Simulation summary

Task: estimate the HSE06 hybrid DFT result for cubic Be₃F₁₂K₂Mg₂ (P2₁3).
Answer: calculated band gap 9.47 eV

Task: estimate the HSE06 hybrid DFT result for orthorhombic Ba₃OTe₂ (Pnma).
Answer: calculated least direct gap 2.48 eV

Q: What does Boltzmann equation in PBEsol give for Ge₂NaO₆Sc pyroxene (temperature: 300)?
A: The mean lattice thermal conductivity at 300 K by the Boltzmann equation in PBEsol is 2.41 W/(m K), the lattice thermal conductivity in its worst direction at 300 K by the Boltzmann equation in PBEsol is 1.86 W/(m K), the ratio of the best direction's lattice thermal conductivity to the worst's at 300 K by the Boltzmann equation in PBEsol is 1.69, the mean width of the phonons, as a share of their frequency, at 300 K by the Boltzmann equation in PBEsol is 4.35 % and the share of the lattice thermal conductivity that is tunnelling between modes at 300 K by the Boltzmann equation in PBEsol is 25.67 %.

Q: What does r2SCAN meta-GGA give for SrGeSe2 (P21/c)?
A: The bulk modulus is 18 GPa.

Q: What does r2SCAN meta-GGA give for monoclinic CrTe₄Ti (C2/m)?
A: The formation energy is -0.59 eV per atom.

Task: estimate the HSE06 hybrid DFT result for rhombohedral CdInSbTe (R3m).
Answer: calculated band gap 0.82 eV

Task: estimate the r2SCAN+rVV10 result for AgSnSe2 (I41/amd).
Answer: volume 22.7 Å³ per atom

Task: estimate the r2SCAN+rVV10 result for the monoclinic ordered Sr₁.₅Ca₀.₅NCl(201) surface (Cm).
Answer: surface energy 0.65 J/m²

Q: What does r2SCAN's bands fitted to HSE06's (with spin-orbit coupling) give for tetragonal AlCuTe₄Zn₂ (I4̄2m)?
A: The band gap of the bands used, in HSE06 with spin-orbit coupling is 2.19 eV.

Task: estimate the r2SCAN meta-GGA result for the cubic BiPtSb(100) surface (P2₁3).
Answer: work function 4.46 eV

Task: estimate the G0W0@r2SCAN (with r2SCAN's spin-orbit coupling added) result for chalcopyrite LiInTe2 (I-42d).
Answer: calculated excess of the least direct gap over the band gap by G0W0 with spin-orbit coupling 0.00 eV

Task: estimate the Ziman's formula (on r2SCAN's electron-phonon coupling, with PBEsol's spin-orbit correction) result for hexagonal InPa (P6̄m2).
Answer: rise of the phonon-limited resistivity with temperature at 300 K in r2SCAN, with any correction for spin-orbit coupling 0.346 % per K

Q: What does linear response in r2SCAN give for Sc4GeTe3 (P2/c)?
A: The electron-phonon coupling λ in r2SCAN is 0.22.

In the lab, Ca4In2N (tetragonal) shows a density of 3.82 g/cm³ (X-ray density from lattice parameters).
Task: estimate the r2SCAN meta-GGA result for Ca4In2N (I41/amd).
Answer: density 3.86 g/cm³, energy above competing phases -36 meV/atom, cohesive energy 3.36 eV/atom and states at Fermi level 0.27 per eV per atom

Q: What does r2SCAN, from the optical spectrum give for Pt2MnSi (Cmcm)?
A: The plasma energy of the free electrons is 4.74 eV.

Q: What does BSE on r2SCAN give for CdSnO3 (Pnma)?
A: The linear dichroism of the O K edge is 0.57 Mb and the depth of the O K edge's first peak under the conduction band by the Bethe-Salpeter equation is -2.9 eV.